At the ωB97M-V/SMD//B3LYP-D4 with no outer waters level, aqueous-phase [Ce(H₃SiO₄)(OH)(H₂O)₆]2+ (square antiprismatic, singlet, ligand bound by 1 O, protonated at O ×3; ligand, in any protonation state: silicate) shows an intrinsic atomic orbital partial charge on cerium of 1.41 e, a H₃SiO₄ ligand group charge from intrinsic atomic orbital analysis of -0.29 e, an OH ligand charge (IAO) of -0.22 e, an average IAO charge per water ligand of 0.18 e and a highest IAO charge on any H atom of 0.434 e. At the r2SCAN+rVV10 level, the reaction SiH2Cl2(g) → SiH2Cl* + Cl* (dissociative adsorption; SiH2Cl goes to the Ge atom and Cl to the B atom) at the two atoms of one dimer (bare Ge and bare B) on Ge(001)-(2×1) with all other surface sites capped by H (surface cell area 2.56 nm²) shows a d(Si–Ge) at the TS (bond formed) of 2.74 Å, a d(Cl–B) at the TS (bond formed) of 1.95 Å, a d(Si–Cl) at the TS (bond cleaved) of 2.35 Å and a lower bound on the imaginary mode frequency at the first-order saddle point of 80 cm⁻¹. At the r2SCAN molecular dynamics level, the recoil ejection of Hf from the surface of amorphous HfO2 with 6.7 OH per nm², then modified (OH replaced by Cl: 1.7 per nm²) (kick along the outward normal to the Hf atom, which has 6 Hf-O and 1 Hf-Cl bonds to the surface and lies 3.57 Å below the highest atom, 1.19 nm² cell at 0 K, one trajectory after a recoil of 12.68 eV) (remark: may be off, as the trajectory didn't conserve energy well; a learned potential made the glass) shows a rise in potential energy 14.8 fs into the simulation of 2.19 eV, a rise in potential energy 31.3 fs into the simulation of 5.16 eV, a rise in potential energy 53.8 fs into the simulation of 7.51 eV, a rise in potential energy 89.8 fs into the simulation of 9.73 eV, a rise in potential energy 151.3 fs into the simulation of 10.16 eV and a rise in potential energy 238.3 fs into the simulation of 9.18 eV. At the harmonic transition-state theory on optB88-vdW//rev-vdW-DF2 level, the reaction Si₂Cl₆* → SiCl₂SiCl₃* + Cl* on Si-terminated NiSi₂(111) precovered with 5.2 CH₂CHCH₂ per nm² (1.15 nm² surface supercell) (remark: the same calculation in rev-vdW-DF2 missed its lab check on clean surfaces' barriers; the surface itself rearranges; the layer has a lower arrangement that the search missed; the search may have missed a lower arrangement of the layer; the barrier may be too low, as DFT didn't follow the whole path; may be too fast, as any rise to the separated fragments isn't counted) shows a log10(k_1/s⁻¹), forward step, T = 200 °C of -9.7, a log10(k_1/s⁻¹), forward step, T = 300 °C of -5.8 and a log10(k_1/s⁻¹), forward step, T = 400 °C of -3.0.